In₈O₈Pt in Fm3̄m, no. 225, 600 K by r2SCAN → 50% quantile of the κL-weighted phonon frequency distribution 44 cm⁻¹, 90% quantile of the κL-weighted phonon frequency distribution 108 cm⁻¹
AlGaO₈P₂ in C2, no. 5 by r2SCAN → RI for light linearly polarised in the direction θ = 2° (from z), φ = 0° (from x) 1.512, RI for light linearly polarised in the direction θ = 88° (from z), φ = 180° (from x) 1.519, nb 1.520
LiO₆SbSr₃ in R3̄c, no. 167 by r2SCAN → frequency of the most intense IR-active phonon 597 cm⁻¹, intensity of the strongest IR band 1196 km/mol, combined IR intensity of all vibrational modes 6790 km/mol, maximum polar LO phonon wavenumber 678 cm⁻¹
Bi₂PtRuZr₂ in I4̄2d, no. 122 by r2SCAN → k²_max (thickness-shear mode) 3.7 %, largest effective transverse piezoelectric coefficient of a clamped film 0.95 C m⁻², maximum energy harvesting figure of merit 3.7 GPa
bismuth arsenate (BiAsO₄) in P2₁/c, no. 14 by r2SCAN → position of the strongest Raman peak 838 cm⁻¹, percent of the area under the Raman spectrum due to the strongest band 18, Raman scattering efficiency of the most intense mode 260 ×10⁻⁹ per cm per sr, total Raman efficiency S_tot 1500 ×10⁻⁹ per cm per sr, Tr(ε∞)/3 4.55
Ga₂P₄Sr₃ in C2/c, no. 15, 300 K by r2SCAN → κph 2.3 W m⁻¹ K⁻¹, isotopically pure lattice thermal conductivity 2.3 W m⁻¹ K⁻¹, phonon thermal conductivity for a grain size of 100 nm 1.5 W m⁻¹ K⁻¹, thermal diffusivity α (lattice only) 1.5 mm²/s, ρc_v 1.54 MJ/(m³ K), heat-capacity-weighted anharmonic phonon linewidth as a percentage of frequency 1.7
terbium disulfide (TbS₂) in P2₁/c, no. 14 by r2SCAN → Tb RMS displacement per axis at 0 K 0.034 Å, S RMS displacement per axis at 0 K 0.050 Å
LAO (LaAlO₃) in I4/mcm, no. 140, holes by HSE06+SOC → (S²σ/τ)_max at T = 300 K 39 ×10¹⁰ W/(m K² s), (S²σ/τ)_max at T = 600 K 74 ×10¹⁰ W/(m K² s), (S²σ/τ)_max at T = 900 K 92 ×10¹⁰ W/(m K² s)
CN₂O₂V₂ in P3̄m1, no. 164 by r2SCAN → maximum phonon frequency 2230 cm⁻¹, highest LO phonon frequency at Γ 2227 cm⁻¹, phonon band center 517 cm⁻¹, Debye temperature from the mean lattice vibrational frequency 991 K, width of the widest forbidden frequency range between phonon bands 691 cm⁻¹, vibrational energy at 0 K 96.1 meV/atom
AgAuO₄Sr₂ in C2/m, no. 12 by r2SCAN → phonon free energy Fph(50 K) 47 meV/atom, phonon free energy Fph(100 K) 43 meV/atom, phonon free energy Fph(200 K) 28 meV/atom, phonon free energy Fph(298 K) 3 meV/atom, phonon free energy Fph(600 K) -112 meV/atom, phonon free energy Fph(1000 K) -323 meV/atom
GaIn₇P₈ in F4̄3m, no. 216, 600 K by r2SCAN+rVV10 → 50% quantile of the κL-weighted phonon frequency distribution 49 cm⁻¹, 90% quantile of the κL-weighted phonon frequency distribution 88 cm⁻¹
Sr2MnWO6 in P21/c, at 300 K by r2SCAN+U → ω at 50% κph accumulation (100 nm grains) 64 cm⁻¹, ω at 90% κph accumulation (100 nm grains) 337 cm⁻¹